Simulation summary

Compound, Space group, Functional, Theoretical band gap E_g [eV]
rhombohedral CuLa₇Br₁₂, "R3̄, #148", HSE06 hybrid DFT, 0.00
MgMn2O(PO4)2, Pnma, r²SCAN+U, 0.95